Computed values

DFT-r2SCAN run on KBiHf2O6 (No. 146) finished: elastic modulus C33 = 186.4 GPa, elastic modulus C44 = 76.92 GPa, transverse sound velocity v_t of the polycrystalline aggregate = 3.049 km s⁻¹, θ_D from elastic constants = 417.7 K
DFT-PBEsol run on Hf3V2C3N2 (No. 139) finished: elastic modulus C33 = 520.3 GPa, elastic modulus C44 = 150.0 GPa, VRH Poisson's ratio = 0.222, v_L (polycrystal) = 6.866 km s⁻¹, transverse sound velocity v_t of the polycrystalline aggregate = 4.103 km s⁻¹, θ_D from elastic constants = 613.5 K
DFT-PBEsol run on LuTi3N4 (P63/mmc) finished: elastic modulus C33 = 500.3 GPa, elastic modulus C44 = 190.7 GPa, VRH Poisson's ratio = 0.222, v_L (polycrystal) = 8.104 km s⁻¹, transverse sound velocity v_t of the polycrystalline aggregate = 4.842 km s⁻¹, θ_D from elastic constants = 739.1 K
DFT-PBEsol run on PdAgSn6 (No. 148) finished: elastic modulus C33 = 62.74 GPa, elastic modulus C44 = 16.02 GPa, VRH Poisson's ratio = 0.408, v_L (polycrystal) = 3.210 km s⁻¹, transverse sound velocity v_t of the polycrystalline aggregate = 1.264 km s⁻¹, θ_D from elastic constants = 147.2 K
DFT-HSE06 run on Ta2AuNiCu2In2 (No. 115) finished: elastic modulus C33 = 197.2 GPa, elastic modulus C44 = 82.58 GPa, VRH Poisson's ratio = 0.364, v_L (polycrystal) = 4.255 km s⁻¹, transverse sound velocity v_t of the polycrystalline aggregate = 1.967 km s⁻¹, θ_D from elastic constants = 262.0 K
DFT-r2SCAN run on La4Sn3 (No. 148) finished: elastic modulus C33 = 52.65 GPa, elastic modulus C44 = 30.69 GPa, VRH Poisson's ratio = 0.179, v_L (polycrystal) = 3.087 km s⁻¹, transverse sound velocity v_t of the polycrystalline aggregate = 1.929 km s⁻¹, θ_D from elastic constants = 195.0 K
DFT-r2SCAN run on Ru4PtGa5 (No. 123) finished: elastic modulus C33 = 330.6 GPa, elastic modulus C44 = 90.68 GPa, VRH Poisson's ratio = 0.331, v_L (polycrystal) = 5.355 km s⁻¹, transverse sound velocity v_t of the polycrystalline aggregate = 2.690 km s⁻¹, θ_D from elastic constants = 375.4 K
DFT-r2SCAN run on Sc2Pd3ZnSi4 (P-4m2) finished: elastic modulus C33 = 227.1 GPa, elastic modulus C44 = 55.25 GPa, VRH Poisson's ratio = 0.327, v_L (polycrystal) = 5.853 km s⁻¹, transverse sound velocity v_t of the polycrystalline aggregate = 2.970 km s⁻¹, θ_D from elastic constants = 393.8 K
DFT-r2SCAN run on K4CdAs2 (No. 166) finished: elastic modulus C33 = 39.70 GPa, elastic modulus C44 = 4.76 GPa, VRH Poisson's ratio = 0.291, v_L (polycrystal) = 3.209 km s⁻¹, transverse sound velocity v_t of the polycrystalline aggregate = 1.743 km s⁻¹, θ_D from elastic constants = 171.6 K
DFT-r2SCAN run on PtNi2Cu2Al5 (No. 99) finished: elastic modulus C33 = 182.0 GPa, elastic modulus C44 = 111.0 GPa, VRH Poisson's ratio = 0.347, v_L (polycrystal) = 5.619 km s⁻¹, transverse sound velocity v_t of the polycrystalline aggregate = 2.721 km s⁻¹, θ_D from elastic constants = 389.8 K
DFT-HSE06 run on Nb3Au2 (No. 139) finished: elastic modulus C33 = 284.3 GPa, elastic modulus C44 = 46.91 GPa, VRH Poisson's ratio = 0.358, v_L (polycrystal) = 4.604 km s⁻¹, transverse sound velocity v_t of the polycrystalline aggregate = 2.168 km s⁻¹, θ_D from elastic constants = 279.6 K
HISS run on cesium tetrabromomanganate(II) (No. 139) (remark: not the ground state) finished: elastic modulus C33 = 30.59 GPa, elastic modulus C44 = 4.23 GPa, highest spin moment of any atom = 4.715 μB, VRH Poisson's ratio = 0.307, v_L (polycrystal) = 2.549 km s⁻¹, transverse sound velocity v_t of the polycrystalline aggregate = 1.346 km s⁻¹
DFT-r2SCAN run on V7Zn (No. 139) finished: elastic modulus C33 = 248.1 GPa, elastic modulus C44 = 23.76 GPa, VRH Poisson's ratio = 0.402, v_L (polycrystal) = 5.961 km s⁻¹, transverse sound velocity v_t of the polycrystalline aggregate = 2.416 km s⁻¹, θ_D from elastic constants = 343.6 K
DFT-PBEsol run on Ta6WMo (No. 139) finished: elastic modulus C33 = 324.2 GPa, elastic modulus C44 = 47.08 GPa, VRH Poisson's ratio = 0.384, v_L (polycrystal) = 4.282 km s⁻¹, transverse sound velocity v_t of the polycrystalline aggregate = 1.858 km s⁻¹, θ_D from elastic constants = 242.8 K
DFT-HSE06 run on Ba4RhAg3 (No. 166) finished: elastic modulus C33 = 46.73 GPa, elastic modulus C44 = 12.35 GPa, VRH Poisson's ratio = 0.347, v_L (polycrystal) = 2.436 km s⁻¹, transverse sound velocity v_t of the polycrystalline aggregate = 1.178 km s⁻¹, θ_D from elastic constants = 123.4 K
DFT-PBEsol run on NaInSe2 (No. 122) finished: elastic modulus C33 = 20.38 GPa, elastic modulus C44 = 12.60 GPa, VRH Poisson's ratio = 0.369, v_L (polycrystal) = 2.844 km s⁻¹, transverse sound velocity v_t of the polycrystalline aggregate = 1.295 km s⁻¹, θ_D from elastic constants = 140.0 K